Calculated properties

Calculations on NiLaBaSbO₆ (Cm, No. 8) (P = 4 GPa) with DFT-r2SCAN yield a magnetic moment per atom of 0.20 μ_B/atom.
With WC, we obtain for AlFeOsTi (F-43m, No. 216) (under biaxial strain of +1.2% in the (001) plane) a magnetic moment per atom of 0.22 μ_B/atom.
With DFT-HSE06, we obtain for CuAlF₆ (R-3, No. 148) a magnetic moment per atom of 0.25 μ_B/atom.
With DFT-r2SCAN, we obtain for HfTi2VO8 (C222) (+0.8% biaxial strain in the (100) plane) a magnetic moment per atom of 0.08 μ_B/atom.
With r2SCAN+rVV10, we obtain for C10H24N2NiO6 (C2) (at 3 GPa) a magnetic moment per atom of 0.05 μ_B/atom.
Calculations on Fe5Co3NiPd (Cm) with v2-sregTM yield a magnetic moment per atom of 2.03 μ_B/atom.
With DFT-PBEsol, we obtain for Cu₄Ti₃ (I4/mmm, No. 139) a magnetic moment per atom of 0.05 μ_B/atom.
With DFT-r2SCAN, we obtain for Fe3Co3PdNi5 (Pmm2) a magnetic moment per atom of 1.48 μ_B/atom.
Calculations on MnFe3Al4 (P4/mmm) with r2SCAN+rVV10 (remark: doubtful: the cells may be in different spin or electronic states, so their differences needn't come from the stated change) yield a magnetic moment per atom of 0.58 μ_B/atom.
With WC, we obtain for Ru₃CoMn₂Ca₃Sb₆ (F222, No. 22) (remark: doubtful) a magnetic moment per atom of 0.33 μ_B/atom.
With DFT-PBEsol, we obtain for MnRb₂F₅ (P4/mmm, No. 123) (fixed Cs₂MnF₅ cell) a magnetic moment per atom of 0.50 μ_B/atom.
With DFT-PBEsol, we obtain for RuCo5Al4 (P4/mmm) (at 5 GPa) a magnetic moment per atom of 0.18 μ_B/atom.
With MS1, we obtain for MoBaSe₃ (P6₃/mmc, No. 194) (P = 4 GPa) a magnetic moment per atom of 0.27 μ_B/atom.
Calculations on AlGdH₆ (R-3m, No. 166) with PBEsol+SOC yield a magnetic moment per atom of 0.87 μ_B/atom.
With v2-sregTM, we obtain for cubic Laves phase Ni₂Pu a magnetic moment per atom of 1.71 μ_B/atom.
With DFT-HSE06, we obtain for NiFe₃Co₄ (P-4m2, No. 115) (P = 12 GPa) a magnetic moment per atom of 2.04 μ_B/atom.
With DFT-PBEsol, we obtain for In₅RuU (P4/mmm, No. 123) (remark: not the ground state) a magnetic moment per atom of 0.32 μ_B/atom.
Calculations on Fe₉Co₂Mn (P4/mmm, No. 123) with HSE03 (remark: doubtful: the cell isn't fully relaxed) yield a magnetic moment per atom of 2.89 μ_B/atom.
With r2SCAN+SOC, we obtain for MnCo (P4/mmm, No. 123) (fixed IrMn cell) a magnetic moment per atom of 0.73 μ_B/atom.
With HSE06+D3(BJ), we obtain for PtSnVSe₆ (Cm, No. 8) (alternating spin-up and spin-down (110) planes) a magnetic moment per atom of 0.00 μ_B/atom.
Calculations on TaOsAgO6 (P312) (-2% biaxial strain in the (0001) plane) with DFT-r2SCAN yield a magnetic moment per atom of 0.22 μ_B/atom.
With DFT (LDA), we obtain for Co₂NpGe₂ (I4/mmm, No. 139) a magnetic moment per atom of 0.78 μ_B/atom.
With rVV10, we obtain for MoV₂S₆ (P-1, No. 2) a magnetic moment per atom of 0.02 μ_B/atom.
With DFT (LDA), we obtain for Mn2Cl2BrI (Cm) (spins parallel) a magnetic moment per atom of 1.67 μ_B/atom.
With DFT-r2SCAN, we obtain for SrRuFeO6 (P-31c) a magnetic moment per atom of 0.67 μ_B/atom.
With DFT-r2SCAN, we obtain for CoFe₂ (P-3m1, No. 164) (+2.4% (0001) biaxial strain, out-of-plane dimension fixed) a magnetic moment per atom of 2.48 μ_B/atom.
With DFT-HSE06, we obtain for FeNbAs (P-62m, No. 189) (remark: not the ground state) a magnetic moment per atom of 0.88 μ_B/atom.
With HISS, we obtain for Ni₇Ge (P-6m2, No. 187) (+3.6% (0001) biaxial strain, out-of-plane dimension fixed) a magnetic moment per atom of 0.77 μ_B/atom.
With GAM, we obtain for NiB₂SiO₆ (R-3, No. 148) a magnetic moment per atom of 0.20 μ_B/atom.
Calculations on NiPt₂Fe (P4/mmm, No. 123) (-0.5% strain applied along the [100] axis) with DFT-PBEsol yield a magnetic moment per atom of 1.16 μ_B/atom.
Calculations on Fe₅Ge (P4/mmm, No. 123) with AM05 yield a magnetic moment per atom of 1.92 μ_B/atom.
With DFT-r2SCAN, we obtain for Zn₃Co₂Fe (Cmmm, No. 65) a magnetic moment per atom of 0.92 μ_B/atom.